Simulation summary

Hf₂S₅SeTa (#8) was studied in r2SCAN (remark: doubtful: it includes the strain energy of another functional's geometry), where its formation enthalpy equals -1.52 eV atom⁻¹.

MgZnCdHgSe4 (Pm) was studied in MACE-MPA-0 (machine-learned potential), where its volume per atom equals 27.9 Å3/atom.

Within PBE, the (110) surface of 3C-GaP (t_film = 15.6 Å) is found to have a CBM depth below vacuum of 4.13 eV. In experiments on it, the electron affinity is 3.45 eV (single crystal, (110) face, cleaved surface, approximate preliminary value, photoemission).

Within WC, zinc-blende FeN (#216) is found to have a N(E) within ~0.2 eV of E_F of 0.665 states/eV per atom and a Fermi velocity averaged over the Fermi surface of 3.599 10⁵ m/s.

Within PBE, C₃Hf₂Nb (#71) (remark: doubtful: it includes the strain energy of another functional's geometry) is found to have a formation enthalpy of -0.87 eV atom⁻¹.

The (112̄0) surface of beta-ClCu (t_film = 3.8 Å) was studied in PBE, where its mean nearest-neighbor separation equals 2.225 Å, its film thickness (nucleus to nucleus) equals 2.143 Å and its shortest interatomic distance d_min equals 2.225 Å.

Within PBEsol, Mg_Sn in ordered Si₀.₅Ge₀.₂₅Sn₀.₂₅ (#115) (12.5% Mg doping, +2% biaxial strain in the (001) plane) (remark: doubtful: the moment doesn't fit the electron count, so bands are partly filled on this k-mesh) is found to have a net magnetic moment of the simulation cell (spin only) of 0.889 μB and a largest local magnetic moment (spin contribution) of 0.043 μB.

Within PBE+D3(BJ), I_Te (site 1 of 2) in SSeSn₂Te₂ (#156) (1-in-8 replacement) is found to have a N(E) within ~0.4 eV of E_F of 0.354 states/eV per atom.

Within HSE06, the (101̄0) surface of PbS (#186) (t_film = 7.1 Å) is found to have a computed lowest direct bandgap of 1.487 eV. Experimentally, bulk PbS (rocksalt, Fm-3m) has a smallest direct gap of 0.41 eV (300 K, direct).

Within PBEsol, the (110) surface of C₂HfTa (#123) (t_film = 4.5 Å) is found to have a work function of 3.17 eV.

CdSb₂Sn (#160) was studied in LDA, where its N(E) within ~0.4 eV of E_F equals 0.243 states/eV per atom.

Within PET-OMAD-S (machine-learned potential), the (010) surface of AlAs₆GaIn₄ (#8) (t_film = 12.6 Å) is found to have a surface energy γ of 0.54 J/m².

Neutral V_Ge in ordered Ge₁.₅Si₁.₅N₄ (#174) (supercell of 28 atoms) was studied in PBEsol (remark: doubtful: the moment doesn't fit the electron count, so bands are partly filled on this k-mesh), where its net magnetic moment of the simulation cell (spin only) equals 3.185 μB and its largest local magnetic moment (spin contribution) equals 0.527 μB.

Within PBEsol, Cl substituting for S in Pb3S2Se (I4/mmm) (1 in 10) is found to have a ΔE_sub of -0.28 eV.

ordered Sr₀.₂₅Ca₀.₇₅Se (#221) was studied in PBEsol, where its ε(0) equals 12.6.

B_Si (site 2 of 3) in C₅Si₃W₂ (#160) (1-in-12 replacement) was studied in BLYP (remark: doubtful: it includes the strain energy of another functional's geometry), where its ΔE_sub equals 1.14 eV.

Within mBJ, Au₃CsS₂ (#164) is found to have a hole effective mass (harmonic mean over directions) of 0.751 m_e.

The (001) surface of rock-salt NZr (t_film = 11.4 Å) was studied in rVV10, where its N(E) within ~0.2 eV of E_F equals 0.360 states/eV per atom.

Within PBE, a neutral O interstitial in diamond cubic Si (Fd-3m) (32-atom cell, from the pure elements) is found to have a formation enthalpy of -2.27 eV.

Within LDA, rock-salt MnO (remark: not the ground state) is found to have a net spin moment of 2.30 Bohr magnetons per atom.

Within PBEsol, neutral V_Cl in ClI₂K₃ (#12) (biaxially strained by +2.4% in the (112̄0) plane (ordered-cell indices), supercell of 24 atoms) is found to have a net magnetic moment of the simulation cell (spin only) of 1 μB and a largest local magnetic moment (spin contribution) of 0.016 μB.

Sb_Ge (site 3 of 4) in ordered PtGe₀.₅Si₀.₅ (#6) (x_Sb = 25%) was studied in r2SCAN, where its N(E) within ~0.4 eV of E_F equals 0.279 states/eV per atom.

Within HSE06@PBE, an isolated sheet of CdGeI₄ (#6) (3L) (remark: doubtful: the step to a band edge, which was taken from another method's bands, may not hold here) is found to have a CBM depth below vacuum of 3.66 eV.

As_P in orthorhombic PRuZr (x_As = 12.5%) was studied in r2SCAN, where its unit-cell edge length a equals 6.466 Å, its unit-cell parameter b equals 3.897 Å, its cell parameter along the c axis equals 7.344 Å, its average bond length at the dopant site (9 nearest neighbors) equals 2.668 Å and its relative change in volume per atom equals 1.022 %.